First-principles data

At the revPBE level, Hf<sub>2</sub>CN (space group P4/mmm) (remark: doubtful: it includes the strain energy of another functional's geometry) shows an enthalpy of mixing ΔH<sub>mix</sub> from the Fm-3m end members HfN and HfC of -67.98 meV/atom.